Computed values

Crystal  Symmetry  Functional  Result
Hf2Pd3PtAu2  C222  PET-OMAD-S (machine-learned potential)  shear modulus (VRH average) 78.07 GPa; VRH Young's modulus 205.9 GPa; highest phonon frequency at q = 0 for the cell used in the calculation 181.4 cm⁻¹; ΔE_mix vs. I4/mmm HfPd2Au and I4/mmm HfPt2Au -5.406 meV per atom; Hill-averaged Poisson ratio 0.319; longitudinal sound speed in the polycrystalline material 4.258 km/s
TaZn  P4/mmm, #123  r²SCAN  phonon-limited in-plane resistivity ρab at 300 K 8.097 micro-ohm cm; phonon-limited electrical resistivity ρc at 300 K 32.60 micro-ohm cm; e-ph coupling constant 0.406; electronic mean free path at T = 300 K 11.53 nm